{"compound": "Cs2RbKCl3F", "space_group": "Pm, monoclinic", "method": "r²SCAN", "avg. distance from F to its 6 NNs [Å]": 3.140, "avg. distance from Cl to its 6 NNs [Å]": 3.333}